First-principles data

Task: estimate the HSE06 on r2SCAN geometries result for a Ga atom (bonded to 4 O; 2.11 Å from the defect) at an O vacancy holding one H (charge -1; as H on metal; the missing O was bonded to 1 In, 2 Ga and 1 Zn; nearest metals Ga at 1.8 Å, Ga at 2.1 Å, In at 2.3 Å, Zn at 2.4 Å and In at 3.7 Å) in InGaZnO4 in the amorphous phase (remark: such values missed their lab check; a learned potential made the glass; metals trap two of the electrons, and in HSE06 such forms are almost never as stable as charge +1).
Answer: ⁷¹Ga QCC (C_Q) 37.2 MHz